Simulation summary

With rSCAN, we obtain for η-AuSn₄ (Ccce, #68) a formation energy of 0.02 eV atom⁻¹. Measurements on AuSn4 (phase not stated) find a formation enthalpy of -9.25 kcal/mol (298.15 K).